LaNiSi (space group P63/mmc, hexagonal) by r2SCAN meta-GGA -> lanthanum 5d density of states at the Fermi energy per eV per lanthanum atom 0.66, lanthanum 4f density of states at the Fermi energy per eV per lanthanum atom 0.090, nickel 3d density of states at the Fermi energy per eV per nickel atom 0.86, silicon 3p density of states at the Fermi energy per eV per silicon atom 0.87
Ca5PtAu4 (space group P4/mmm, tetragonal) by r2SCAN meta-GGA -> calcium 3d density of states at the Fermi energy per eV per calcium atom 0.55, platinum 5d density of states at the Fermi energy per eV per platinum atom 0.10, gold 5d density of states at the Fermi energy per eV per gold atom 0.042
Ir2CoGa (space group Fm-3m, cubic) by r2SCAN meta-GGA -> iridium 5d density of states at the Fermi energy per eV per iridium atom 0.55, cobalt 3d density of states at the Fermi energy per eV per cobalt atom 2.97, gallium 4s density of states at the Fermi energy per eV per gallium atom 0.041, gallium 4p density of states at the Fermi energy per eV per gallium atom 0.099
MnPt9Ge2 (space group P4/mmm, tetragonal) by r2SCAN meta-GGA -> manganese 3d density of states at the Fermi energy per eV per manganese atom 0.089, platinum 5d density of states at the Fermi energy per eV per platinum atom 0.71, germanium 4s density of states at the Fermi energy per eV per germanium atom 0.017, germanium 4p density of states at the Fermi energy per eV per germanium atom 0.048
MgTa2N3 (space group P63/mcm, hexagonal) by r2SCAN meta-GGA -> tantalum 5d density of states at the Fermi energy per eV per tantalum atom 0.010, nitrogen 2p density of states at the Fermi energy per eV per nitrogen atom 0.001
Ta5Nb6Mo (space group Cmmm, orthorhombic) by r2SCAN meta-GGA -> tantalum 5d density of states at the Fermi energy per eV per tantalum atom 1.12, niobium 4d density of states at the Fermi energy per eV per niobium atom 1.09, molybdenum 4d density of states at the Fermi energy per eV per molybdenum atom 0.68
Y3Au2Al7 (space group Cmmm) by r2SCAN meta-GGA -> yttrium 4d density of states at the Fermi energy per eV per yttrium atom 0.87, gold 5d density of states at the Fermi energy per eV per gold atom 0.11, aluminum 3p density of states at the Fermi energy per eV per aluminum atom 0.27
Zr3Zn5 (space group Amm2, orthorhombic) by r2SCAN meta-GGA -> zirconium 4d density of states at the Fermi energy per eV per zirconium atom 0.96, zinc 3d density of states at the Fermi energy per eV per zinc atom 0.012
TbIrGe (space group Pnma, orthorhombic) by r2SCAN meta-GGA -> terbium 5d density of states at the Fermi energy per eV per terbium atom 0.35, iridium 5d density of states at the Fermi energy per eV per iridium atom 0.32, germanium 4s density of states at the Fermi energy per eV per germanium atom 0.028, germanium 4p density of states at the Fermi energy per eV per germanium atom 0.22
Pd6Ag2BAs (space group R-3, rhombohedral) by r2SCAN meta-GGA -> palladium 4d density of states at the Fermi energy per eV per palladium atom 0.21, silver 4d density of states at the Fermi energy per eV per silver atom 0.041, boron 2p density of states at the Fermi energy per eV per boron atom 0.22, arsenic 4s density of states at the Fermi energy per eV per arsenic atom 0.050, arsenic 4p density of states at the Fermi energy per eV per arsenic atom 0.43
Cu10Sn3 (space group P63/m, hexagonal) by r2SCAN meta-GGA -> copper 3d density of states at the Fermi energy per eV per copper atom 0.069, tin 5s density of states at the Fermi energy per eV per tin atom 0.056, tin 5p density of states at the Fermi energy per eV per tin atom 0.35
Ca2PtZn2 (space group C2/c, monoclinic) by r2SCAN meta-GGA -> calcium 3d density of states at the Fermi energy per eV per calcium atom 0.42, platinum 5d density of states at the Fermi energy per eV per platinum atom 0.13, zinc 3d density of states at the Fermi energy per eV per zinc atom 0.006
Y3RhSn3Ge2 (space group P-62m) by r2SCAN meta-GGA -> yttrium 4d density of states at the Fermi energy per eV per yttrium atom 0.79, rhodium 4d density of states at the Fermi energy per eV per rhodium atom 0.88, tin 5s density of states at the Fermi energy per eV per tin atom 0.14, tin 5p density of states at the Fermi energy per eV per tin atom 0.31, germanium 4s density of states at the Fermi energy per eV per germanium atom 0.076, germanium 4p density of states at the Fermi energy per eV per germanium atom 0.40
Ti4ZnAlN2 (space group P-6m2) by r2SCAN meta-GGA -> titanium 3d density of states at the Fermi energy per eV per titanium atom 0.66, zinc 3d density of states at the Fermi energy per eV per zinc atom 0.015, aluminum 3p density of states at the Fermi energy per eV per aluminum atom 0.051, nitrogen 2p density of states at the Fermi energy per eV per nitrogen atom 0.023
Ba2NiCuSb2 (space group P-6m2, hexagonal) by r²SCAN+rVV10 -> barium 5d density of states at the Fermi energy per eV per barium atom 0.21, nickel 3d density of states at the Fermi energy per eV per nickel atom 1.43, copper 3d density of states at the Fermi energy per eV per copper atom 0.098, antimony 5s density of states at the Fermi energy per eV per antimony atom 0.010, antimony 5p density of states at the Fermi energy per eV per antimony atom 0.44
CaLaCuSi3 (space group Fmmm, orthorhombic) by r2SCAN meta-GGA -> calcium 3d density of states at the Fermi energy per eV per calcium atom 0.49, lanthanum 5d density of states at the Fermi energy per eV per lanthanum atom 0.89, lanthanum 4f density of states at the Fermi energy per eV per lanthanum atom 0.073, copper 3d density of states at the Fermi energy per eV per copper atom 0.070, silicon 3p density of states at the Fermi energy per eV per silicon atom 0.17